- Y4Ni3Rh [Pmm2, No. 25]: r2SCAN states at the Fermi level 0.70 per eV per atom
- Ag2Zn4Al [R-3m, No. 166]: r2SCAN states at the Fermi level 0.32 per eV per atom
- CoNi5Ir6 [Immm, No. 71]: r2SCAN states at the Fermi level 0.81 per eV per atom
- ZrFeGe3 [Pbcm]: r2SCAN states at the Fermi level 0.26 per eV per atom